{"formula": "LaSi2TaO8", "sg": "I-4", "case": "neutral Ta-on-Si antisite (site 2 of 2), 24-atom cell", "xc": "LMBJ", "cell spin magnetic moment [μ_B]": 1, "maximum spin magnetic moment on a single atom [μ_B]": 0.378}